Simulation summary

## Zn3Sr in R-3m
r2SCAN+SOC results
density of states within about 0.2 eV of the Fermi level: 0.434 states/eV per atom
mean Fermi velocity: 7.230 10⁵ m/s

## Ti4C2O in C2/m, (001) surface, 13.9 Å film
BEEF-vdW results
density of states within about 0.2 eV of the Fermi level: 0.605 states/eV per atom

## GaCuPdHf(110) surface in F-43m, 6.6 Å film
HSE06 results
density of states within about 0.2 eV of the Fermi level: 0.378 states/eV per atom

## Bi2TiHf3P2(11-20) surface in P3m1, 7.5 Å film
GAM results
density of states within about 0.2 eV of the Fermi level: 0.677 states/eV per atom

## Ni3Pt4W2 in C2/m
BLYP results
density of states within about 0.2 eV of the Fermi level: 0.476 states/eV per atom

## Pd4SrSi2(001) surface in P4_2/mnm, 5.6 Å film
HSE06 results
density of states within about 0.2 eV of the Fermi level: 0.307 states/eV per atom

## Ag2Pd(001) surface in Pnma, 18.1 Å film
r2SCAN+SOC results
density of states within about 0.2 eV of the Fermi level: 0.308 states/eV per atom

## FeZrSb(11-20) surface in P6_3mc, 10.8 Å film
HSE06 results
density of states within about 0.2 eV of the Fermi level: 0.410 states/eV per atom
spin polarisation near the Fermi level: 2.54 %
largest spin moment on one atom: 3.012 μB

## BiCa2Sb(11-20) surface in R3m, 9.8 Å film
PBEsol results
density of states within about 0.2 eV of the Fermi level: 0.470 states/eV per atom

## ReTa2S5Se in Cm
rVV10 results
density of states within about 0.2 eV of the Fermi level: 0.411 states/eV per atom
shear modulus (Hill average): 31.90 GPa
Young's modulus (Hill average): 80.04 GPa
Poisson's ratio (Hill average): 0.255

## GaInZn2Sr in I4mm
r²SCAN results
density of states within about 0.2 eV of the Fermi level: 0.320 states/eV per atom

## PtCo2(110) surface in I4/mmm, 5.6 Å film
PBEsol results
density of states within about 0.2 eV of the Fermi level: 1.256 states/eV per atom
spin polarisation near the Fermi level: -58.79 %
largest spin moment on one atom: 1.971 μB

## Mg2B(010) surface in C2/m, 9.4 Å film
optB86b-vdW results
remark: doubtful
density of states within about 0.2 eV of the Fermi level: 0.355 states/eV per atom

## GaCo8(001) surface in I4/mmm, 3.5 Å film
PBEsol results
density of states within about 0.2 eV of the Fermi level: 1.165 states/eV per atom
spin polarisation near the Fermi level: -68.95 %
largest spin moment on one atom: 1.751 μB

## Ru3Sc4Si in P4/mmm
optB88-vdW results
density of states within about 0.2 eV of the Fermi level: 0.501 states/eV per atom

## Pd2Pt4Mg2B, (101) slab, about 9 Å thick ({111} on the underlying cubic axes)
LDA results
remark: doubtful
density of states within about 0.2 eV of the Fermi level: 0.616 states/eV per atom

## CuSrGe(11-20) surface in P-6m2, 12.5 Å film
WC results
remark: doubtful
density of states within about 0.2 eV of the Fermi level: 0.527 states/eV per atom

## Al2NiPtTi2 in P-6m2
HSE06 results
density of states within about 0.2 eV of the Fermi level: 0.529 states/eV per atom

## Au3Pt(100) surface in I4/mmm, 4.1 Å film
LDA results
density of states within about 0.2 eV of the Fermi level: 0.600 states/eV per atom

## Ti2Mo3 in R-3m, (11-20) surface, 11.0 Å film
r2SCAN+SOC results
density of states within about 0.2 eV of the Fermi level: 1.005 states/eV per atom

## rhodium metal, (001) slab, about 9 Å thick, with Ru for the outermost Rh
LDA results
density of states within about 0.2 eV of the Fermi level: 1.487 states/eV per atom

## NiY2Ge6(010) surface in Amm2, 5.9 Å film
r²SCAN results
density of states within about 0.2 eV of the Fermi level: 0.505 states/eV per atom

## TaCu2Zn3 in P4/mmm, (110) surface, 8.0 Å film
r2SCAN+SOC results
density of states within about 0.2 eV of the Fermi level: 0.446 states/eV per atom

## Al2Nb2Ti3 in R-3m
GAM results
density of states within about 0.2 eV of the Fermi level: 1.175 states/eV per atom

## Ir2Ni in Pnma, (001) surface, 15.8 Å film
PBEsol results
density of states within about 0.2 eV of the Fermi level: 1.518 states/eV per atom

## NiCoAs in F-43m
HSE06 results
density of states within about 0.2 eV of the Fermi level: 0.392 states/eV per atom
mean Fermi velocity: 4.452 10⁵ m/s

## Ti2Si(100) surface in I4/mcm, 9.1 Å film
HSE06 results
density of states within about 0.2 eV of the Fermi level: 0.486 states/eV per atom

## FeRuSrGe2(100) surface in I-4m2, 8.2 Å film
PBEsol results
density of states within about 0.2 eV of the Fermi level: 0.575 states/eV per atom
spin polarisation near the Fermi level: -31.40 %
largest spin moment on one atom: 2.065 μB

## TiTaMoIr, (110) film, about 9 Å thick
r²SCAN results
density of states within about 0.2 eV of the Fermi level: 0.664 states/eV per atom

## CuIr2Nb, (100) slab, about 8 Å thick ({110} on the underlying tetragonal axes), with Ag for the outermost Cu
rev-vdW-DF2 results
density of states within about 0.2 eV of the Fermi level: 0.831 states/eV per atom

## RuMo2Nb3(010) surface in Cmmm, 6.7 Å film
HISS results
density of states within about 0.2 eV of the Fermi level: 0.676 states/eV per atom

## MnIr2Al4, (0001) film, about 13 Å thick (on the ordered crystal's own axes)
r²SCAN results
density of states within about 0.2 eV of the Fermi level: 0.382 states/eV per atom
spin polarisation near the Fermi level: -45.82 %
largest spin moment on one atom: 3.493 μB